Computed values

silicon, complex of N at a substitutional site and a single vacancy (N_Si–V_Si), net magnetization 1 μB (q = 0), 0 μB (q = -1) | r²SCAN + one-dimensional multiphonon theory with HSE06 coupling (remark: the spin is unsure; such values missed their lab check badly, and real capture can be far faster) | direct multiphonon capture cross-section at 300 K (electron capture at charge 0): 5.6e-14 cm²
ZrSiO4 (space group I41/amd), interstitial H next to interstitial H, in its lowest form at each charge | DD-r²SCAN (remark: the pair may not be bound; not checked against measurements) | lowest principal value of the elastic dipole (positive if it expands the crystal) (charge +2, Fermi level at the valence band top): 4.1 eV | middle principal value of the elastic dipole (positive if it expands the crystal) (charge +2, Fermi level at the valence band top): 6.5 eV | highest principal value of the elastic dipole (positive if it expands the crystal) (charge +2, Fermi level at the valence band top): 7.3 eV
non-crystalline SiO₂ with 4.1 surface OH groups per square nanometer, reaction [C8H17O3P]H* + RuO4 → [C8H17O3P]ORuO2(OH)* at a full inhibitor layer of octylphosphonic acid (bound by OctPO3H2 + OH* → PC8H18O3* + H2O; 4.1 per nm²), less one molecule per cell,, surface cell area 1.45 nm² | rev-vdW-DF2//r²SCAN+rVV10 (remark: not checked against measurements; an unconfirmed saddle; one patch of a glass that a learned potential made; the reference layer relaxed to a lower form; the slab has a lower form) | transition-state energy (relative to the separated reactants): 0.78 eV | activation barrier (from the adsorbed state): 1.26 eV
F-43m 3C-SiC with Sb impurities filling 3.12% of the Si sites (N_Sb = 1.5×10²¹ cm⁻³), regularly spaced neutral dopants, constrained to the pristine r2SCAN cell, no SO coupling | HSE06 on r²SCAN geometries (remark: not checked against measurements) | Fermi level above the conduction band edge (undoped host with as many electrons in rigid bands): 0.658 eV | density of states at the Fermi level (undoped host with as many electrons in rigid bands): 3.9e+21 per eV per cm³
W(110) with 3.5 Cl per nm² on its terrace, etch step *WOCl3 + *Cl → WOCl4(g) (the W is an adatom, and takes Cl from the terrace), 1.13 nm² cell | r²SCAN+rVV10 (remark: the initial surface has a lower form) | zero-point correction to the reaction energy (to the separated products): 0.00 eV
zinc-blende boron phosphide (space group F4̄3m) | HSE06 (partly with r²SCAN force constants) + Boltzmann transport (3- and 4-phonon scattering) (remark: only informally compared with measurements) | lattice thermal conductivity at 300 K (isotopically pure): 608 W/(m K)
gas-phase dissociative ionization e⁻ + Si(SiMe3)Cl2 → Si(SiMe3)Cl + Cl⁺ + 2 e⁻ | B2GP-PLYP-D3(BJ)//ωB97X-D3(BJ) (remark: not checked against measurements) | thermochemical threshold energy at 0 K: 16.65 eV
clean Si-terminated NiSi(011) surface (MnP-type structure), cleaved so that the top layer lies 0.78 Å above the next layer, (Ni), 1×1 cell | LAK + Boltzmann transport (remark: the same calculation in r2SCAN missed its lab check on pure metals) | diffuseness 1 - p of electron scattering (share of drift momentum lost, 0 if specular): 0.890 | added resistivity times thickness per surface of a thick film (averaged over current directions): 20.10 μΩ cm nm | added resistivity times thickness per surface of a thick film (current along [100]): 11.36 μΩ cm nm | added resistivity times thickness per surface of a thick film (current along [01-1]): 28.77 μΩ cm nm | diffuseness 1 - p of electron scattering (share of drift momentum lost, 0 if specular) (before relaxation): 0.888 | added resistivity times thickness per surface of a thick film (if it were fully diffuse): 22.57 μΩ cm nm
Σ31 (7-32)[11-2] symmetric tilt grain boundary in rock-salt TiN | r2SCAN meta-GGA | shortest N-N distance: 2.48 Å | shortest N-Ti distance: 1.93 Å | shortest Ti-Ti distance: 2.60 Å
Mo5/Ti(0001), lowest-energy isomer identified, without surface reaction | r²SCAN+rVV10 (remark: this method missed its lab check; the slab's magnetism may be an artefact) | binding energy per atom against isolated adatoms (positive if bound): 0.79 eV | energy per atom relative to the bulk metal: 1.15 eV | binding energy per atom against free atoms (positive if bound): 4.84 eV
amorphous HfO₂ with 6.7×10¹⁴ F atoms/cm², ligand transfer F* + HCOOH → HCOO* + HF, which hands HCOO to a top Hf atom (originally bonded to 5 F and 1 O), 1.19 nm² supercell | transition-state theory on rev-vdW-DF2//r²SCAN+rVV10 (remark: r2SCAN+rVV10 missed its lab check on barriers; a lower path may exist; one patch of a glass that a learned potential made; the barrier may be largely the molecule's release from another site; the products lie above the transition state; the surface is metastable, as it has a lower form) | log10 of the rate of crossing the barrier in s⁻¹ (from the gas at 1 Torr, per free site, 250 °C): 2.5 | log10 of the rate of crossing the barrier in s⁻¹ (from the gas at 1 Torr, per free site, 350 °C): 2.2 | log10 of the rate constant of crossing the barrier in s⁻¹ (from the adsorbed state, 150 °C): 0.7 | log10 of the rate constant of crossing the barrier in s⁻¹ (from the adsorbed state, 250 °C): 3.0 | log10 of the rate constant of crossing the barrier in s⁻¹ (from the adsorbed state, 350 °C): 4.5
amorphous SiO₂ (OH/Si = 1/6, modeled as Si₃₆O₇₅H₆), one Kr atom, site of lowest insertion energy in one supercell, nearest atom of the unperturbed glass 3 Å from its center, tightest contact Kr–O 3.15 Å, thermal motion neglected | r²SCAN+rVV10 (remark: the glass is a bond-switching model) | harmonic wavenumber of the guest with the glass held still (highest mode): 90 cm-1 | harmonic wavenumber of the guest with the glass held still (2nd highest mode): 50 cm-1 | harmonic wavenumber of the guest with the glass held still (3rd highest mode): 50 cm-1